Computed values

Formula & Symmetry & Case & Theory & Result \\
\hline
Au$_{3}$Cr & Pm-3m & spiral magnetic structure, 120° turn angle & DFT-PBEsol & density of states N(E) averaged over approximately E$_{F}$ ± 0.4 eV 0.450 states/eV per atom; max. atomic spin moment m$_{s}$ 3.648 μB; E − E(FM start) 31.54 meV per Cr atom \\
CrNi3Te4 & R3m & spins parallel & DFT-PBEsol & total magnetic moment per atom 0.15 μ_B/atom \\